Computed values

a-InGaZnO4 cooled at a rate of 3 × 10¹² K/s, O atom (bonded to 3 Ga; 3.03 Å from the defect) at an O vacancy (charge 0; the missing O was bonded to 3 In; nearest metals In at 1.7 Å, In at 2.1 Å, In at 2.4 Å, Ga at 2.9 Å and Ga at 3.5 Å)
functional: DFT-r2SCAN
remark: such values missed their lab check; a learned potential made the glass
¹⁷O quadrupolar coupling constant C_Q: 5.18 MHz
asymmetry parameter of the nuclear quadrupole interaction: 0.56